Simulation summary

Formula	Space group	Case	Theory	Atomic volume [Å³/atom]
GdTe2	P4/nmm	[001] axis strained uniaxially by +2%	DFT-PBEsol	28.7
PdNiGe2	P2_1/m	12 GPa	DFT-HSE06	13.6
Mg3Hg2STe4	R3m	-	vdW-DF3-opt2	32.3
In2SnS	Cm	-	DFT-PBEsol	31.5